Simulation summary

compound & space group & system & theory & result \\
\hline
Mg3Pd4Al2 & P-3m1 & neutral Mg-on-Al antisite, 36-atom cell & AM05 & mean density of states in a window of roughly ±0.4 eV centred on E$_{F}$ 0.377 states/eV per atom \\
Ta$_{3}$WMo$_{8}$ & P1, #1 & V$_{Ta}^{0}$ center (site 2 of 3), supercell size: 24 atoms & vdW-DF & mean density of states in a window of roughly ±0.4 eV centred on E$_{F}$ 0.697 states/eV per atom \\
Ba$_{2}$Pd$_{4}$SbBi$_{3}$ & C222, #21 & - & MS-B86bl & mean density of states in a window of roughly ±0.4 eV centred on E$_{F}$ 0.505 states/eV per atom \\
PdAu$_{4}$Al & Amm2, #38 & - & r²SCAN & mean density of states in a window of roughly ±0.4 eV centred on E$_{F}$ 0.318 states/eV per atom \\
Rh$_{21}$NiPt$_{2}$ & Immm, #71 & - & GGA-PBEsol & mean density of states in a window of roughly ±0.4 eV centred on E$_{F}$ 1.446 states/eV per atom; spin polarization near E$_{F}$ -0.03 %; highest spin moment of any atom 0.401 μ_B; mixing energy relative to Rh$_{7}$Pt and Rh$_{7}$Ni in the Fm$\bar{3}$m structure -0.162 meV per atom \\
Nb$_{3}$Si$_{2}$ & P4/mbm, #127 & Ga$_{Nb}$ center (4-fold site), sublattice concentration 1/18 & SG4 & mean density of states in a window of roughly ±0.4 eV centred on E$_{F}$ 0.509 states/eV per atom \\
Ti4ZnGa11 & P4mm & Hf substituting for Ti (site 2 of 4), 12.5% Hf & r2SCAN+SOC & mean density of states in a window of roughly ±0.4 eV centred on E$_{F}$ 0.277 states/eV per atom \\
Ti$_{3}$Zn$_{2}$Ga & C2/m, #12 & Si$_{Ga}$ center, sublattice concentration 1/6 & BEEF-vdW & mean density of states in a window of roughly ±0.4 eV centred on E$_{F}$ 0.902 states/eV per atom \\